Simulation summary

crystal, space group, functional, ΔHf [eV atom⁻¹]
Sr2IrSbN, P4/mmm, r2SCAN+rVV10, -0.83
Rb2Cu4Cm4S9, #12, DFT-r2SCAN, -1.56
CdUF6, #225, r2SCAN+U, -3.37
LaYCo2Si4, #38, DFT-r2SCAN, -0.71
GeSiON2, #4, DFT-r2SCAN, -1.24
La8CoRh5, I-4, DFT-r2SCAN, -0.58
K2Li2PuSe4, #12, r2SCAN+rVV10, -1.54
Rb4CuZn3F12, #139, DFT-r2SCAN, -2.70
LaRuSi3, #107, DFT-r2SCAN, -0.73
Ag5Au12Ga2, #12, DFT-r2SCAN, -0.07
Rb4EuI6, R-3c, r2SCAN+rVV10, -1.76
Mg2Ir2Sn, #15, DFT-r2SCAN, -0.34
Hf5Co4Pt, #123, DFT-r2SCAN, -0.53
Ba2PdAu3Ge4, #115, DFT-r2SCAN, -0.56
cyanochroite (K2Cu(SO4)2·6H2O), -, r2SCAN+U, -1.39
MgMnNiRh, F-43m, DFT-r2SCAN, -0.34
Y4RhTeSe2, #10, r2SCAN+rVV10, -1.58
K2Ag4S3, #12, DFT-r2SCAN, -0.61
C18H26F12HgN2P2S2, #2, r2SCAN+rVV10, -0.73
BaCuCmSe3, #63, r2SCAN+rVV10, -1.79
C15H18N2O2S, #2, r2SCAN+rVV10, -0.17
Y4MnS7, Cm, DFT-r2SCAN, -2.16
CrAu7, Fm-3m, DFT-r2SCAN, -0.02
Ca6In2NS, #225, r2SCAN+rVV10, -1.03